First-principles data

Q: What does r2SCAN+rVV10 give for HF-covered fluorinated anatase TiO₂(001) (4.7 terminal F and 1.6 adsorbed HF per nm²) (in-plane supercell area: 1.28 nm2) (remark: a rebuilt layer, which a real surface needn't reach; from a provisional projection)?
A: The average ICOHP of the H-O bonds for added H coordinated to 1 O is -9.12 eV and the average covalent bond order ICOBI between H and O for newly added H bonded to 1 O is 0.75.

Q: What does DFT (r2SCAN) give for cubic elemental ruthenium (Fm3̄m, No. 225) ((111)[11̄0] shear loading, all other σij = 0) (remark: past the first instability in r2SCAN)?
A: The shear-induced dilatation at 10.5% shear strain is 0.5 %, the shear-induced dilatation at 14% shear strain is 0.8 %, the shear-induced dilatation at 17.5% shear strain is 1.3 %, the shear-induced dilatation at 21% shear strain is 1.8 % and the shear-induced dilatation at 24.5% shear strain is 2.3 %.